Simulation summary

At the PBE level, Ti2WZrC4 (I-4m2) (remark: doubtful: it includes the strain energy of another functional's geometry) shows a heat of formation of -0.66 eV/atom. According to PET-MAD-S 1.6 (machine-learned potential), AgInSn (R3m) has a heat of formation of 0.12 eV/atom.